Calculated properties

Compound & Case & Theory & Remark & ΔE$_B$(O 1s, initial state) with respect to the pristine-film O average [eV] & Defect-induced initial-state shift in the O 1s binding energy of the same atom [eV] \\
\hline
amorphous Ga-Zn oxide (Ga:Zn = 1:1) & O atom (bonded to 1 Ga and 2 Zn; 2.81 Å from the defect) at an O vacancy holding two H (charge +2; as one H on metal and a hydroxyl; the missing O was bonded to 1 Ga and 2 Zn; nearest metals Ga at 1.7 Å, Zn at 2.1 Å, Zn at 2.1 Å, Zn at 2.9 Å and Zn at 3.8 Å) & DFT-r2SCAN & not checked against measurements; a learned potential made the glass; without the cell's charged background, about 0.2 eV higher per unit of positive charge; with the core hole its sign may differ & -0.32 & 0.63 \\
amorphous In-Ga-Zn oxide (In:Ga:Zn = 3:2:1) & O atom (bonded to 2 In and 1 Ga; to 1 In and 2 Ga without the defect; 2.79 Å from the defect) at interstitial H (charge +1; as a hydroxyl; nearest metals In at 2.6 Å, In at 2.7 Å, In at 2.7 Å, Ga at 2.8 Å and In at 3.0 Å) & DFT-r2SCAN & not checked against measurements; a learned potential made the glass; without the cell's charged background, about 0.2 eV higher per unit of positive charge; with the core hole its sign may differ & -0.38 & -0.36 \\
non-crystalline In-Ga oxide of metal composition In:Ga = 1:5 & O atom (bonded to 3 Ga; 3.07 Å from the defect) at interstitial H (charge -1; as a hydroxyl; nearest metals Ga at 2.3 Å, Ga at 2.7 Å, Ga at 2.7 Å, Ga at 2.7 Å and In at 2.8 Å) & DFT-r2SCAN & not checked against measurements; a learned potential made the glass; metals trap two of the electrons, and in HSE06 such forms are almost never as stable as charge +1; includes a lasting rearrangement of the glass; without the cell's charged background, about 0.2 eV higher per unit of positive charge; with the core hole its sign may differ & -0.31 & -0.25 \\
amorphous oxide with a metal composition of In:Ga:Zn = 1:4:1 & O atom (bonded to 1 In, 2 Ga and 1 Zn; 3.85 Å from the defect) at an O vacancy holding one H (charge +1; as H on metal; the missing O was bonded to 1 In, 1 Ga and 1 Zn; nearest metals Ga at 2.1 Å, Zn at 2.1 Å, In at 2.7 Å, Ga at 2.7 Å and Zn at 3.1 Å) & DFT-r2SCAN & not checked against measurements; a learned potential made the glass; without the cell's charged background, about 0.2 eV higher per unit of positive charge; with the core hole its sign may differ & 0.09 & -0.01 \\
non-crystalline In-Ga oxide of metal composition In:Ga = 1:2 & O atom (bonded to 3 Ga; 3.41 Å from the defect) at interstitial H (charge -1; as H on metal; nearest metals Ga at 1.5 Å, In at 2.7 Å, Ga at 2.8 Å, Ga at 3.5 Å and Ga at 3.6 Å) & DFT-r2SCAN & not checked against measurements; a learned potential made the glass; usually not the lowest form at this charge; includes a lasting rearrangement of the glass; without the cell's charged background, about 0.2 eV higher per unit of positive charge; with the core hole its sign may differ & 0.38 & 0.15 \\
amorphous In-Ga oxide (In:Ga = 1:1) & O atom (bonded to 1 In and 2 Ga; 3.02 Å from the defect) at an O vacancy (charge +2; the missing O was bonded to 3 In; nearest metals In at 2.7 Å, In at 2.7 Å, Ga at 2.8 Å, In at 2.9 Å and In at 3.2 Å) & DFT-r2SCAN & not checked against measurements; a learned potential made the glass; without the cell's charged background, about 0.2 eV higher per unit of positive charge; with the core hole its sign may differ & 0.18 & 0.22 \\
non-crystalline Ga-Zn oxide of metal composition Ga:Zn = 2:1 & O atom (bonded to 2 Ga and 1 Zn; 2.49 Å from the defect) at interstitial H (charge -1; as a hydroxyl; nearest metals Ga at 2.3 Å, Zn at 2.5 Å, Ga at 2.7 Å, Zn at 2.8 Å and Ga at 2.9 Å) & DFT-r2SCAN & not checked against measurements; a learned potential made the glass; metals trap two of the electrons; without the cell's charged background, about 0.2 eV higher per unit of positive charge; with the core hole its sign may differ & 0.09 & 0.30 \\
amorphous In-Zn oxide (In:Zn = 5:1) & O atom (bonded to 4 In; 2.91 Å from the defect) at an O vacancy (charge 0; the missing O was bonded to 3 In; nearest metals In at 1.7 Å, In at 1.8 Å, In at 2.1 Å, In at 3.5 Å and In at 3.8 Å) & DFT-r2SCAN & not checked against measurements; a learned potential made the glass; it may ionize in a larger cell; with the core hole its sign may differ & 0.20 & 0.06 \\
non-crystalline Ga-Zn oxide of metal composition Ga:Zn = 1:2 & O atom (bonded to 2 Ga and 1 Zn; to 2 Ga and 2 Zn without the defect; 2.93 Å from the defect) at interstitial H (charge -1; as H on metal; nearest metals Zn at 1.6 Å, Zn at 1.7 Å, Ga at 2.7 Å, Zn at 3.0 Å and Ga at 3.5 Å) & DFT-r2SCAN & not checked against measurements; a learned potential made the glass; usually not the lowest form at this charge; includes a lasting rearrangement of the glass; without the cell's charged background, about 0.2 eV higher per unit of positive charge; with the core hole its sign may differ & -0.09 & 0.02 \\
amorphous oxide with a metal composition of In:Ga:Zn = 4:1:1 & O atom (bonded to 3 In and 1 Zn; 2.88 Å from the defect) at an O vacancy holding one H (charge -1; as H on metal; the missing O was bonded to 3 In; nearest metals In at 2.0 Å, In at 2.1 Å, In at 2.3 Å, In at 3.1 Å and In at 3.3 Å) & DFT-r2SCAN & not checked against measurements; a learned potential made the glass; metals trap two of the electrons, and in HSE06 such forms are almost never as stable as charge +1; includes a lasting rearrangement of the glass; without the cell's charged background, about 0.2 eV higher per unit of positive charge; with the core hole its sign may differ & 0.01 & -0.40 \\
non-crystalline Ga-Zn oxide of metal composition Ga:Zn = 1:5 & O atom (bonded to 2 Ga and 1 Zn; 3.42 Å from the defect) at interstitial H (charge -1; as a hydroxyl; nearest metals Zn at 2.3 Å, Zn at 2.4 Å, Zn at 2.5 Å, Ga at 2.5 Å and Zn at 2.7 Å) & DFT-r2SCAN & not checked against measurements; a learned potential made the glass; metals trap two of the electrons, and in HSE06 such forms are almost never as stable as charge +1; includes a lasting rearrangement of the glass; without the cell's charged background, about 0.2 eV higher per unit of positive charge; with the core hole its sign may differ & 0.16 & 0.03 \\